Calculated properties

## Al22Mg7O40 [Cm, no. 8]
r2SCAN0 results
E_f: -3.30 eV per atom

## As2Sc5 [C2/c, no. 15], nonmagnetic calculation
r2SCAN results
E_f: -0.91 eV per atom

## Ga7Pt3 [Im-3m, no. 229]
r2SCAN results
E_f: -0.56 eV per atom

## Li2ThPt2 [R-3m]
r2SCAN results
E_f: -0.90 eV per atom